DFT results

Crystal; Symmetry; Method; Result
trigonal Zr4AsTe5; P3m1; r²SCAN+rVV10; "spin polarization of the current (negative for minority spin) 0.00 %; vF (rms) 4.50 10⁵ m/s; lowest intraband plasma frequency over all polarization directions 0.43 eV; resistivity × mean free path (ρλ) 31.7 10⁻¹⁶ Ω m²; resistivity times electron mean free path along the axis where the product is smallest 21.5 10⁻¹⁶ Ω m²; resistivity scaling figure of merit ρ0 × λ (worst axis) 712.0 10⁻¹⁶ Ω m²"
tetragonal Sc2ZrAg; P4/mmm; r2SCAN meta-GGA; "spin polarization of the current (negative for minority spin) 0.00 %; lowest intraband plasma frequency over all polarization directions 3.36 eV; maximum plasma frequency over all directions 4.23 eV; resistivity × mean free path (ρλ) 11.9 10⁻¹⁶ Ω m²; resistivity times electron mean free path along the axis where the product is smallest 10.6 10⁻¹⁶ Ω m²; resistivity scaling figure of merit ρ0 × λ (worst axis) 16.0 10⁻¹⁶ Ω m²"
tetragonal Zr4In2N; I4_1/amd; r2SCAN meta-GGA; "spin polarization of the current (negative for minority spin) 0.00 %; lowest intraband plasma frequency over all polarization directions 1.81 eV; maximum plasma frequency over all directions 2.08 eV; resistivity × mean free path (ρλ) 37.7 10⁻¹⁶ Ω m²; resistivity times electron mean free path along the axis where the product is smallest 31.8 10⁻¹⁶ Ω m²; resistivity scaling figure of merit ρ0 × λ (worst axis) 41.6 10⁻¹⁶ Ω m²"
tetragonal ZrNb3C4; I4/mmm; r2SCAN meta-GGA; "spin polarization of the current (negative for minority spin) 0.00 %; lowest intraband plasma frequency over all polarization directions 5.14 eV; maximum plasma frequency over all directions 6.64 eV; resistivity × mean free path (ρλ) 9.4 10⁻¹⁶ Ω m²; resistivity times electron mean free path along the axis where the product is smallest 8.4 10⁻¹⁶ Ω m²; resistivity scaling figure of merit ρ0 × λ (worst axis) 12.1 10⁻¹⁶ Ω m²"